Relaxed structures from a DFT study of S on Te's site at the Cd core of the 30° Shockley partial in CdTe (F-43m)

They can include metastable forms and reference structures, such as a clean host or a free molecule. Learned potentials proposed many of the starting structures, and made any amorphous part.

The defect in the dipole's cell (Cd288STe287, charge -2), relaxed in r2SCAN:
576
Lattice="24.8616 -22.7179 1.0841 23.4425 22.7179 -1.3517 0 0 18.5481" pbc="T T T"
Cd 33.184 11.867 -0.673
Te 30.523 10.886 -0.553
Cd 17.087 11.758 -0.553
Te 17.124 14.619 -0.55
Te 19.817 7.054 -0.491
Te 27.893 7.086 -0.456
Cd 22.492 7.997 -0.45
Cd 30.55 8.059 -0.529
Te 22.482 10.842 -0.489
Cd 25.158 11.799 -0.49
Te 25.176 14.639 -0.465
Cd 19.814 15.556 -0.473
Cd 27.853 15.612 -0.509
Cd 27.973 4.253 -0.361
Te 19.879 18.408 -0.391
Te 27.898 18.445 -0.422
Cd 22.572 19.372 -0.373
Te 30.898 -0.502 -0.125
Cd 17.452 0.374 -0.056
Cd 25.526 0.467 -0.139
Cd 33.515 0.517 -0.104
Te 20.358 -4.251 0.126
Cd 23.018 -3.312 0.059
Cd 31.111 -3.344 0.11
Te 36.611 -4.204 0.204
Te 17.766 -8.036 0.344
Cd 36.6 -7.087 0.326
Cd 15.046 -3.247 0.343
Cd 12.418 -7.075 0.612
Cd 39.3 -3.322 0.608
Te 9.741 -8.036 0.728
Te 12.401 -4.279 0.688
Cd 7.137 -3.283 0.846
Te 47.579 -0.499 0.854
Te 39.508 -0.424 0.906
Cd 44.93 0.468 0.914
Te 7.231 -0.45 0.962
Cd 4.595 0.5 1.084
Te 4.865 3.333 1.324
Cd 7.589 4.253 1.335
Cd 39.716 4.326 1.338
Te 7.652 7.106 1.439
Te 39.889 7.137 1.406
Cd 37.234 1.038 1.56
Te 13.12 3.177 1.614
S 37.244 3.54 1.608
Cd 10.371 7.98 1.552
Cd 34.545 8.136 1.622
Te 34.534 10.944 1.641
Cd 13.071 11.789 1.641
Te 15.765 7.032 1.734
Cd 15.78 4.166 1.782
Te 31.907 7.115 1.784
Cd 18.444 7.973 1.82
Te 18.446 10.83 1.772
Te 26.508 10.864 1.828
Cd 21.127 11.774 1.827
Cd 29.177 11.833 1.77
Te 21.158 14.622 1.845
Te 29.184 14.663 1.804
Te 21.273 3.3 1.935
Cd 31.95 4.288 1.877
Te 23.864 7.076 1.876
Cd 26.533 8.027 1.86
Cd 23.839 15.581 1.857
Te 23.896 18.423 1.94
Cd 26.58 19.401 1.905
Cd 13.597 0.308 1.986
Te 29.322 3.293 1.967
Cd 23.941 4.237 1.969
Te 26.88 -0.492 2.189
Te 34.96 -0.417 2.214
Cd 21.515 0.472 2.173
Cd 29.531 0.465 2.173
Te 18.877 -0.486 2.257
Cd 24.38 -18.446 2.441
Te 24.381 -4.261 2.381
Te 32.524 -4.233 2.44
Cd 27.052 -3.327 2.372
Te 21.693 -19.42 2.516
Te 24.464 -15.608 2.527
Cd 27.153 -14.656 2.499
Te 27.177 -11.812 2.522
Cd 29.866 -10.875 2.538
Te 21.777 -8.039 2.541
Te 29.861 -8.025 2.493
Cd 24.45 -7.096 2.483
Cd 32.551 -7.099 2.549
Cd 19.01 -3.309 2.451
Cd 35.217 -3.306 2.492
Cd 19.137 -14.651 2.621
Te 35.246 -11.87 2.62
Cd 21.805 -10.869 2.567
Te 16.372 -4.286 2.627
Te 19.13 -11.825 2.665
Te 37.948 -8.056 2.655
Cd 16.422 -7.095 2.671
Cd 13.773 -10.849 2.848
Cd 40.641 -7.137 2.841
Te 13.755 -8.038 2.914
Te 40.689 -4.269 2.907
Cd 43.405 -3.363 3.012
Cd 11.124 -3.277 3.034
Cd 8.415 -7.08 3.056
Te 8.442 -4.26 3.146
Te 43.572 -0.512 3.218
Cd 40.953 0.511 3.225
Te 11.188 -0.473 3.327
Cd 8.577 0.534 3.262
Te 3.261 -0.474 3.396
Cd 0.611 0.48 3.448
Te 41.1 3.324 3.592
Te 8.946 3.343 3.661
Cd 35.979 4.351 3.746
Cd 38.583 8.123 3.732
Cd 11.717 4.176 3.862
Te 11.701 7.042 3.894
Te 35.92 7.159 3.897
Cd 14.399 7.952 4.048
Te 14.409 10.824 3.974
Cd 33.184 11.87 3.973
Te 17.216 3.279 4.145
Cd 30.55 8.061 4.101
Te 22.483 10.847 4.15
Te 30.523 10.888 4.084
Cd 17.092 11.767 4.085
Cd 25.159 11.802 4.148
Te 17.123 14.627 4.079
Cd 27.853 15.613 4.13
Te 33.365 3.338 4.163
Cd 19.886 4.219 4.244
Te 19.821 7.066 4.153
Te 27.893 7.087 4.18
Cd 22.497 8.004 4.191
Te 25.177 14.641 4.173
Cd 19.815 15.557 4.164
Te 19.878 18.408 4.244
Te 27.898 18.447 4.213
Te 25.314 3.298 4.299
Cd 27.97 4.254 4.279
Cd 22.57 19.373 4.265
Te 14.905 -0.504 4.497
Te 22.877 -0.481 4.501
Te 30.886 -0.501 4.505
Cd 25.529 0.468 4.496
Cd 33.496 0.529 4.496
Cd 17.527 0.47 4.579
Cd 28.396 -18.444 4.731
Te 28.426 -4.261 4.7
Cd 23.026 -3.312 4.695
Cd 31.108 -3.342 4.741
Te 25.697 -19.403 4.753
Cd 20.354 -18.442 4.819
Te 28.484 -15.6 4.814
Cd 23.135 -14.655 4.848
Cd 31.186 -14.673 4.845
Cd 25.827 -10.875 4.838
Te 25.806 -8.035 4.803
Cd 28.487 -7.105 4.803
Te 20.37 -4.262 4.768
Te 36.625 -4.209 4.842
Te 20.452 -15.613 4.93
Te 23.146 -11.819 4.881
Te 31.212 -11.82 4.858
Cd 33.914 -10.916 4.938
Te 33.916 -8.047 4.873
Cd 20.433 -7.086 4.863
Cd 15.028 -3.282 4.944
Cd 17.803 -10.862 4.991
Te 17.771 -8.045 4.983
Cd 36.6 -7.092 4.958
Te 15.121 -11.786 5.154
Cd 12.42 -7.085 5.25
Cd 39.336 -3.395 5.249
Te 12.396 -4.279 5.348
Te 9.74 -8.032 5.37
Cd 7.139 -3.288 5.476
Te 47.573 -0.497 5.49
Cd 44.923 0.468 5.547
Te 7.246 -0.453 5.586
Te 39.605 -0.521 5.552
Cd 4.607 0.501 5.719
Cd 12.494 0.303 5.826
Te 4.874 3.333 5.96
Cd 7.604 4.247 5.992
Cd 39.935 4.368 5.967
Te 39.921 7.176 6.04
Te 7.657 7.101 6.083
Cd 37.239 0.74 6.184
Te 13.035 3.167 6.182
Te 37.234 3.501 6.181
Cd 10.38 7.959 6.234
Cd 34.561 8.089 6.231
Te 34.542 10.909 6.266
Cd 13.065 11.789 6.279
Cd 15.747 4.072 6.441
Te 15.741 6.967 6.375
Te 31.91 7.114 6.414
Te 18.436 10.81 6.408
Cd 29.177 11.829 6.409
Te 29.18 14.658 6.442
Cd 31.985 4.291 6.474
Te 23.869 7.077 6.514
Cd 18.411 7.948 6.461
Cd 26.538 8.027 6.499
Te 26.508 10.863 6.466
Cd 21.116 11.763 6.466
Te 21.153 14.614 6.482
Cd 23.835 15.577 6.495
Cd 26.581 19.399 6.542
Te 21.281 3.298 6.579
Te 29.346 3.298 6.593
Cd 23.946 4.237 6.61
Te 23.896 18.42 6.576
Te 26.881 -0.488 6.827
Te 34.87 -0.506 6.832
Cd 21.524 0.469 6.807
Cd 29.532 0.47 6.81
Te 18.886 -0.481 6.889
Te 24.385 -4.255 7.021
Cd 27.056 -3.323 7.009
Te 21.67 -19.416 7.128
Cd 24.361 -18.45 7.069
Cd 27.146 -14.661 7.132
Te 29.848 -8.039 7.127
Cd 24.455 -7.09 7.12
Te 32.495 -4.269 7.074
Cd 35.189 -3.372 7.126
Cd 18.993 -3.308 7.07
Te 24.458 -15.612 7.159
Te 27.17 -11.818 7.156
Cd 21.82 -10.857 7.205
Cd 29.859 -10.887 7.171
Te 21.782 -8.028 7.183
Cd 32.539 -7.128 7.18
Cd 19.164 -14.62 7.26
Te 35.246 -11.885 7.268
Te 19.144 -11.801 7.305
Te 37.946 -8.058 7.292
Cd 16.421 -7.083 7.299
Te 16.358 -4.277 7.256
Cd 13.77 -10.85 7.484
Cd 40.645 -7.165 7.488
Te 13.756 -8.04 7.552
Te 40.704 -4.301 7.566
Cd 8.41 -7.081 7.7
Cd 43.412 -3.371 7.653
Cd 11.084 -3.218 7.665
Te 8.426 -4.264 7.787
Te 43.594 -0.521 7.864
Cd 8.642 0.427 7.902
Cd 40.979 0.507 7.876
Te 3.264 -0.475 8.026
Cd 0.613 0.48 8.08
Te 11.233 -0.487 8.155
Te 8.926 3.28 8.309
Te 41.171 3.315 8.267
Cd 38.592 8.119 8.372
Cd 11.7 4.032 8.521
Cd 35.875 4.398 8.55
Te 11.708 6.946 8.547
Te 35.911 7.199 8.559
Te 14.402 10.81 8.606
Cd 33.194 11.851 8.595
Cd 14.379 7.937 8.672
Cd 30.557 8.054 8.74
Te 30.527 10.881 8.719
Cd 17.087 11.75 8.722
Te 17.125 14.61 8.725
Te 17.206 3.228 8.79
Te 33.299 3.315 8.821
Te 19.817 7.054 8.784
Te 27.899 7.083 8.817
Cd 22.493 7.996 8.826
Te 22.481 10.842 8.786
Cd 25.157 11.799 8.786
Te 25.175 14.639 8.81
Cd 19.814 15.551 8.802
Cd 27.851 15.611 8.768
Te 25.325 3.298 8.936
Cd 19.86 4.203 8.875
Cd 27.985 4.25 8.906
Te 19.882 18.403 8.886
Te 27.896 18.445 8.853
Cd 22.573 19.37 8.903
Te 14.867 -0.557 8.963
Te 22.874 -0.479 9.143
Te 30.882 -0.511 9.142
Cd 25.527 0.468 9.135
Cd 33.499 0.507 9.144
Cd 17.452 0.374 9.218
Te 28.422 -4.266 9.337
Cd 23.018 -3.311 9.331
Te 25.69 -19.402 9.38
Cd 28.391 -18.448 9.36
Te 28.478 -15.603 9.448
Te 25.807 -8.036 9.441
Cd 28.488 -7.11 9.441
Te 20.357 -4.25 9.399
Cd 31.105 -3.352 9.379
Cd 20.413 -18.439 9.476
Cd 23.146 -14.652 9.487
Cd 31.177 -14.671 9.478
Te 23.152 -11.817 9.52
Te 31.208 -11.819 9.494
Cd 25.832 -10.875 9.477
Te 33.913 -8.044 9.51
Cd 20.429 -7.075 9.5
Te 36.621 -4.218 9.479
Te 20.466 -15.609 9.568
Cd 17.801 -10.852 9.628
Cd 33.908 -10.907 9.569
Te 17.766 -8.035 9.617
Cd 36.602 -7.1 9.598
Cd 15.046 -3.248 9.616
Te 15.123 -11.786 9.79
Cd 12.417 -7.077 9.887
Cd 39.331 -3.393 9.883
Te 9.744 -8.048 10
Te 12.401 -4.281 9.962
Cd 7.135 -3.284 10.123
Te 47.587 -0.501 10.129
Te 7.23 -0.451 10.237
Te 39.594 -0.515 10.184
Cd 44.939 0.466 10.191
Cd 4.593 0.5 10.358
Te 4.858 3.333 10.597
Cd 7.583 4.251 10.608
Cd 39.938 4.375 10.603
Te 7.649 7.103 10.713
Te 39.927 7.181 10.681
Cd 37.237 0.757 10.84
Cd 10.369 7.976 10.826
Te 13.119 3.177 10.889
Te 37.239 3.515 10.9
Cd 34.552 8.113 10.894
Te 34.538 10.927 10.913
Cd 13.069 11.782 10.915
Te 15.764 7.031 11.009
Cd 29.183 11.827 11.044
Cd 15.779 4.165 11.057
Cd 31.959 4.287 11.141
Te 31.91 7.11 11.058
Cd 18.443 7.972 11.096
Cd 26.539 8.023 11.135
Te 18.445 10.829 11.05
Te 26.512 10.86 11.102
Cd 21.125 11.772 11.102
Te 21.156 14.621 11.122
Te 29.186 14.658 11.078
Cd 23.838 15.58 11.133
Te 21.281 3.301 11.21
Te 29.327 3.291 11.24
Cd 23.951 4.235 11.245
Te 23.868 7.075 11.15
Te 23.895 18.423 11.217
Cd 26.578 19.401 11.18
Cd 13.596 0.307 11.26
Cd 21.517 0.473 11.448
Cd 29.531 0.463 11.447
Te 18.878 -0.485 11.532
Te 26.879 -0.491 11.463
Te 34.875 -0.509 11.477
Cd 27.051 -3.326 11.645
Cd 24.388 -18.448 11.714
Te 24.38 -4.257 11.654
Te 32.494 -4.272 11.713
Cd 19.011 -3.309 11.725
Te 21.703 -19.421 11.788
Te 24.466 -15.61 11.8
Cd 27.153 -14.661 11.772
Te 27.173 -11.818 11.796
Cd 21.82 -10.856 11.84
Cd 29.862 -10.889 11.812
Te 21.781 -8.028 11.815
Te 29.849 -8.04 11.767
Cd 24.454 -7.091 11.756
Cd 32.54 -7.132 11.823
Cd 35.188 -3.377 11.764
Cd 19.171 -14.618 11.895
Te 35.244 -11.875 11.894
Te 19.144 -11.799 11.939
Te 37.947 -8.064 11.931
Cd 16.421 -7.096 11.945
Te 16.373 -4.286 11.901
Cd 13.774 -10.853 12.121
Cd 40.644 -7.163 12.125
Te 13.755 -8.042 12.187
Te 40.7 -4.298 12.201
Cd 8.419 -7.088 12.328
Cd 43.41 -3.371 12.29
Cd 11.123 -3.279 12.308
Te 8.443 -4.267 12.419
Te 43.59 -0.52 12.498
Cd 8.576 0.534 12.536
Cd 40.975 0.51 12.509
Te 11.187 -0.475 12.6
Te 3.262 -0.474 12.671
Cd 0.612 0.481 12.725
Te 8.944 3.343 12.934
Te 41.173 3.318 12.906
Cd 38.593 8.117 13.016
Cd 11.716 4.176 13.136
Te 11.7 7.042 13.169
Te 35.911 7.202 13.211
Cd 33.193 11.857 13.248
Cd 35.878 4.401 13.272
Cd 14.398 7.951 13.323
Te 14.408 10.824 13.25
Te 17.217 3.279 13.419
Te 19.821 7.065 13.427
Cd 30.558 8.053 13.383
Te 22.484 10.847 13.423
Te 30.528 10.881 13.359
Cd 17.091 11.765 13.365
Cd 25.16 11.801 13.42
Te 17.123 14.625 13.369
Te 25.178 14.64 13.446
Cd 19.814 15.556 13.441
Cd 27.854 15.612 13.402
Te 33.3 3.314 13.475
Cd 19.888 4.219 13.516
Te 27.899 7.082 13.456
Cd 22.498 8.003 13.464
Te 19.877 18.407 13.526
Te 27.899 18.446 13.486
Cd 22.569 19.373 13.542
Te 25.328 3.299 13.577
Cd 27.99 4.249 13.564
Te 14.906 -0.505 13.77
Te 22.881 -0.479 13.776
Te 30.879 -0.511 13.781
Cd 25.533 0.469 13.773
Cd 33.497 0.505 13.786
Cd 17.528 0.47 13.853
Te 25.694 -19.402 14.034
Cd 28.394 -18.446 14.008
Te 20.371 -4.259 14.043
Te 28.418 -4.266 13.974
Cd 31.1 -3.351 14.015
Cd 23.028 -3.31 13.971
Cd 20.415 -18.437 14.117
Te 28.484 -15.602 14.09
Cd 23.146 -14.651 14.124
Cd 31.186 -14.676 14.121
Te 31.211 -11.824 14.134
Cd 25.831 -10.874 14.114
Te 33.915 -8.055 14.15
Te 25.804 -8.035 14.078
Cd 20.434 -7.084 14.138
Cd 28.485 -7.109 14.078
Te 36.621 -4.218 14.117
Te 20.466 -15.607 14.206
Te 23.15 -11.816 14.156
Cd 33.914 -10.922 14.214
Cd 36.6 -7.1 14.234
Cd 15.028 -3.282 14.218
Cd 17.802 -10.858 14.267
Te 17.771 -8.041 14.258
Te 15.123 -11.787 14.428
Cd 12.42 -7.087 14.522
Cd 39.331 -3.388 14.52
Te 9.742 -8.043 14.642
Te 12.396 -4.281 14.621
Cd 7.14 -3.289 14.748
Te 39.595 -0.51 14.822
Te 47.576 -0.498 14.768
Cd 44.927 0.47 14.83
Te 7.247 -0.455 14.86
Cd 4.609 0.501 14.994
Cd 12.495 0.303 15.099
Te 4.875 3.333 15.235
Cd 39.941 4.366 15.245
Cd 7.605 4.248 15.267
Te 39.924 7.175 15.322
Te 7.657 7.101 15.359
Cd 37.241 0.752 15.505
Te 13.035 3.167 15.455
Cd 10.38 7.961 15.51
Te 37.247 3.51 15.613
Te 15.741 6.967 15.649
Cd 34.556 8.099 15.551
Te 34.541 10.917 15.558
Cd 13.066 11.794 15.555
Cd 15.747 4.072 15.713
Te 31.911 7.109 15.702
Cd 18.411 7.947 15.735
Te 18.437 10.809 15.686
Te 26.509 10.862 15.738
Cd 21.117 11.763 15.74
Cd 29.178 11.828 15.68
Te 29.181 14.658 15.714
Cd 31.998 4.286 15.814
Te 23.869 7.076 15.786
Cd 26.538 8.026 15.77
Te 21.155 14.614 15.758
Cd 23.836 15.577 15.768
Cd 26.583 19.399 15.816
Te 21.282 3.298 15.851
Te 29.354 3.297 15.89
Cd 23.948 4.237 15.881
Te 23.898 18.42 15.851
Te 26.885 -0.487 16.104
Te 34.869 -0.507 16.119
Cd 21.525 0.469 16.081
Cd 29.539 0.468 16.091
Te 18.887 -0.48 16.163
Te 24.385 -4.254 16.297
Te 32.489 -4.27 16.347
Cd 18.994 -3.307 16.345
Cd 27.057 -3.322 16.286
Te 21.68 -19.418 16.444
Cd 24.368 -18.449 16.359
Te 24.461 -15.611 16.439
Cd 27.149 -14.661 16.409
Te 27.17 -11.818 16.433
Cd 29.859 -10.887 16.447
Te 29.847 -8.039 16.403
Cd 24.456 -7.089 16.395
Cd 35.182 -3.372 16.395
Cd 19.166 -14.62 16.533
Te 35.247 -11.883 16.545
Cd 21.821 -10.856 16.48
Te 21.783 -8.028 16.457
Cd 32.538 -7.128 16.454
Te 16.358 -4.276 16.531
Te 19.145 -11.8 16.579
Te 37.945 -8.053 16.571
Cd 16.421 -7.082 16.574
Cd 13.771 -10.848 16.756
Te 13.756 -8.038 16.826
Cd 40.64 -7.141 16.768
Te 40.687 -4.274 16.853
Cd 43.401 -3.365 16.928
Cd 11.085 -3.218 16.938
Cd 8.411 -7.081 16.968
Te 8.427 -4.265 17.058
Te 43.577 -0.513 17.138
Cd 8.643 0.427 17.175
Cd 40.966 0.525 17.156
Te 3.266 -0.476 17.301
Te 11.233 -0.487 17.428
Cd 0.615 0.48 17.358
Te 8.928 3.28 17.583
Te 41.119 3.328 17.586
Cd 38.587 8.129 17.651
Cd 11.702 4.033 17.795
Te 11.71 6.948 17.822
Te 35.92 7.179 17.867
Cd 14.381 7.94 17.946
Te 14.404 10.813 17.881
Te 17.204 3.228 18.063
Te 33.363 3.329 18.144
Cd 19.858 4.203 18.146
Cd 35.975 4.379 18.052
Te 14.867 -0.556 18.237
Te 25.317 3.297 18.211
Te 22.874 -0.48 18.417
Cd 28.397 -18.446 18.638
Te 28.428 -4.261 18.613
Te 25.699 -19.403 18.665
Te 28.481 -15.601 18.725
Te 25.808 -8.035 18.716
Cd 28.489 -7.105 18.718
Cd 20.37 -18.439 18.773
Te 20.458 -15.61 18.845
Cd 23.14 -14.654 18.763
Cd 31.179 -14.667 18.754
Te 23.149 -11.819 18.795
Te 31.209 -11.815 18.77
Cd 25.83 -10.874 18.753
Cd 33.908 -10.899 18.845
Te 33.913 -8.035 18.786
Cd 20.429 -7.076 18.776
Cd 17.803 -10.853 18.904
Te 15.122 -11.78 19.064
